DFT results

We ran SOGGA on Zr2CrFe3 (R-3m) (remark: not the ground state) and found that its V/N is 13.6 A^3/atom. When RuPdAl2 (Fm-3m) is calculated with r2SCAN, the V/N is 13.5 A^3/atom. When I4 In1 Na1 Rb2 (#10) is calculated with PBEsol, the V/N is 42.3 A^3/atom. When Mo3 Sb1 (#223) is calculated with r2SCAN, the V/N is 16.5 A^3/atom. We ran LDA on Se1 Sn3 Te5 Zn3 (#8) and found that its V/N is 30.1 A^3/atom. We ran MS1 on Br4 Na2 Sn1 (#65) and found that its V/N is 31.9 A^3/atom. We ran r2SCAN on Ba1 Ni2 P2 (#139) (ε_biax = +3.6% in the (001) plane) and found that its V/N is 19.0 A^3/atom. When W2AlRh (Pmm2) is calculated with PBEsol, the V/N is 14.8 A^3/atom.